DFT results

According to r2SCAN meta-GGA, S substituting for Si at the coincidence interface of tetragonal MoSi2(110) with Si-terminated 3C-SiC(111) (most stable site, one solute atom per 0.71 nm², matched at 4:9 surface cells, rotated by 0.1°, SiC strained by -2% and -2.3%) (remark: an idealized interface, with no sites tried inside the SiC) has a shortest S-Si distance from the solute of 2.19 Å, a shortest S-Mo distance from the solute of 2.57 Å, a net Bader charge of the S solute of -1.13 e and a Voronoi volume of the S solute of 15.4 Å³.
At the r2SCAN meta-GGA level, S substituting for Si at the coincidence interface of tetragonal MoSi2(110) with N-terminated wurtzite AlN(000-1) (most stable site, one solute atom per 0.71 nm², matched at 4:9 surface cells, rotated by 0.1°, AlN strained by -2.8% and -3.1%) (remark: an idealized interface, with no sites tried inside the AlN) shows a shortest S-Si distance from the solute of 2.23 Å, a shortest S-Mo distance from the solute of 2.53 Å, a net Bader charge of the S solute of -1.10 e and a Voronoi volume of the S solute of 16.6 Å³.
At the r2SCAN meta-GGA level, S-for-Mo substitution at the CSL interface of tetragonal MoSi₂(110) and TiN(111) (Ti-terminated) (most stable site, one solute atom per 0.71 nm², matched at 4:9 surface cells, rotated by 0.1°, TiN strained by 0.9% and 0.6%) (remark: an idealized interface, with no sites tried inside the TiN) shows a shortest S-Si distance from the solute of 2.23 Å, a shortest S-Mo distance from the solute of 2.58 Å, a shortest S-Ti distance from the solute of 2.65 Å, a net Bader charge of the S solute of -1.43 e, a m_Hirshfeld of the S solute of 0.00 μB and a Voronoi volume of the S solute of 14.9 Å³.
According to r2SCAN meta-GGA, S at a Co site of the [001] Σ5 (310) symmetric tilt grain boundary in C1 (CaF2-type) CoSi₂ (most stable site, one solute atom per 0.89 nm²) (remark: a lower, rearranged form isn't counted) has a shortest S-Si distance from the solute of 2.26 Å, a shortest S-Co distance from the solute of 2.28 Å, a net Bader charge of the S solute of -1.12 e and a Voronoi volume of the S solute of 14.9 Å³.
At the r2SCAN meta-GGA level, S substituting for Ni at the Σ5 (310)[001] symmetric tilt grain boundary in fluorite NiSi2 (most stable site, one solute atom per 0.92 nm²) shows a shortest S-Si distance from the solute of 2.17 Å, a net Bader charge of the S solute of -1.34 e and a Voronoi volume of the S solute of 17.6 Å³.
At the r2SCAN meta-GGA level, S substituting for Sc at the coincidence interface of Al3Sc(111) with Si-terminated 3C-SiC(111) (most stable site, one solute atom per 1.16 nm², matched at 4:13 surface cells, rotated by 13.9°, SiC strained by 4.1% and 4.1%) (remark: an idealized interface, with no sites tried inside the SiC) shows a shortest S-Si distance from the solute of 2.14 Å, a shortest S-Al distance from the solute of 2.61 Å, a net Bader charge of the S solute of -1.62 e, a m_Hirshfeld of the S solute of 0.00 μB and a Voronoi volume of the S solute of 17.2 Å³.
At the r2SCAN meta-GGA level, substitutional S on the Co site at the CSL interface of B20-type CoSi(001) against O-terminated α-quartz SiO₂(0001) (most stable site, one solute atom per 1.54 nm², matched at 8:7 surface cells, rotated by 0°, SiO2 strained by 2.9% and 1.8%) (remark: an idealized interface, with no sites tried inside the SiO2; the partner has distorted; the host has moments that may be an artifact; the interface was relaxed in a higher electronic state) shows a shortest S-Si distance from the solute of 2.10 Å, a shortest S-Co distance from the solute of 2.30 Å, a shortest S-O distance from the solute of 2.80 Å, a net Bader charge of the S solute of -1.23 e and a Voronoi volume of the S solute of 18.2 Å³.
At the r2SCAN meta-GGA level, S occupying Al sites at the coincidence-lattice interface of NiAl(110) against Si-terminated SiC(111) of the 3C polytype (most stable site, one solute atom per 1.16 nm², matched at 10:14 surface cells, rotated by 10.9°, SiC strained by 1.4% and -0.6%) (remark: an idealized interface, with no sites tried inside the SiC) shows a shortest S-Si distance from the solute of 2.18 Å, a shortest S-Ni distance from the solute of 2.26 Å, a shortest S-Al distance from the solute of 2.64 Å, a net Bader charge of the S solute of -1.15 e, a m_Hirshfeld of the S solute of 0.00 μB and a Voronoi volume of the S solute of 14.2 Å³.
At the r2SCAN meta-GGA level, S substituting for Ti at the (113) twin boundary in C54 TiSi2 (most stable site, one solute atom per 0.72 nm², with a the shortest axis and c the longest) shows a shortest S-Si distance from the solute of 2.42 Å, a shortest S-Ti distance from the solute of 2.47 Å, a net Bader charge of the S solute of -1.12 e and a Voronoi volume of the S solute of 16.5 Å³.
According to r2SCAN meta-GGA, S substituting for Si at the coincidence interface of tetragonal WSi2(110) with Si-terminated 3C-SiC(111) (most stable site, one solute atom per 0.71 nm², matched at 4:9 surface cells, rotated by 0.2°, SiC strained by -1.7% and -2.5%) (remark: an idealized interface, with no sites tried inside the SiC) has a shortest S-Si distance from the solute of 2.20 Å, a shortest S-W distance from the solute of 2.59 Å, a net Bader charge of the S solute of -1.12 e and a Voronoi volume of the S solute of 15.6 Å³.